DFT results

Compound & Space group & Case & Functional & Result \\
\hline
orthorhombic Ni3PtCo3Mn & Pmm2, #25 & Cu_Co center (next to 4 Co, 2 Mn, 4 Ni and 2 Pt), 1 out of 12 & DFT (r2SCAN) & density of states N(E) averaged over approximately EF ± 0.4 eV 0.804 states/eV per atom; spin polarisation in the vicinity of the Fermi level -60.79 %; total magnetic moment per cell 45.77 μB; maximum site-projected spin moment 3.611 μB \\
orthorhombic Rh5Sc6Ge & Immm, #71 & neutral Ge_Rh center (site 3 of 3), simulation box of 24 atoms & DFT (r2SCAN) & density of states N(E) averaged over approximately EF ± 0.4 eV 0.509 states/eV per atom \\
orthorhombic Al8Ga3La3 & Immm, #71 & Hg_Ga center (10-fold site), 1 out of 9 & OFR2 & density of states N(E) averaged over approximately EF ± 0.4 eV 0.335 states/eV per atom \\
monoclinic MoW3Nb3 & Cm, #8 & Cr_W center (site 1 of 3), 1 out of 12 & r2SCAN+rVV10 & density of states N(E) averaged over approximately EF ± 0.4 eV 0.607 states/eV per atom \\